PBEsol on HSE06 geometries run on zinc-blende boron nitride, nearest-neighbor Vac_B–C_N pair, charge 0, spin 1, about C3v symmetry, nucleus: B with 4 N at 1.56 Å, 2.89 Å from the atom with the most spin, mean of 3 alike finished: isotropic ¹¹B hyperfine coupling constant = -1.02 MHz, ¹¹B anisotropic hyperfine constant b (A∥ = a + 2b) = 0.34 MHz, nuclear quadrupole coupling constant of ¹¹B = 0.01 MHz, spin-up minus spin-down electron count in the atom's Voronoi cell = -0.001 electrons